Calculated properties

AlB5N6 (space group R3, rhombohedral) | r2SCAN | mean atomic volume 6.6 Å³/atom
CrWSb4 (space group I422, tetragonal) | r2SCAN | mean atomic volume 21.1 Å³/atom